r²SCAN predicts that SrAu3Ge [C2/m] has a unit cell dimension a of 8.876 angstrom, a b lattice parameter of 8.876 angstrom and a cell parameter along the c axis of 5.607 angstrom.

r2SCAN+SOC gives TaPt2(010) [Immm] (9.8 Å thick film) an E_vac − EF of 4.8 eV.

TM gives La3AlTl3Sn2 [Cm] a calculated VBM–CBM gap of 0.0 eV.

rev-vdW-DF2 predicts that ordered Ge2ZnO2Br1.5Cl0.5 [P1] has a ΔE_mix vs. C2/m Ge2ZnO2Cl2 and C2/m Ge2ZnO2Br2 of 1.011 meV atom⁻¹.

MACE-MPA-0 (machine-learned potential) gives Sc substituting for Nb (site 2 of 2) in Nb2C [Pnma] (1 in 16) a substitution energy of 0.2 eV.

optB88-vdW gives Pd4Cu3In2(010) [C2/m] (6.0 Å thick film) (remark: doubtful: it includes the strain energy of another functional's geometry) a surface energy of 1.4 J m⁻².

BEEF-vdW gives PbBi2S4 [R-3m] a hole effective mass (harmonic mean over directions) of 0.815 m0.

DFT-LDA predicts that Ge2SbSe3 [P2_1/m] has a DOS within ~0.4 eV of EF of 0.219 states/eV per atom.